Calculated properties

Ta3Nb3B8 (P-1) by r²SCAN+rVV10 (remark: doubtful: it includes the strain energy of another functional's geometry) → formation energy -0.85 eV per atom
triclinic CdSbAsO5 (P-1) by MACE-MPA-0 (machine-learned potential) → formation energy -1.46 eV per atom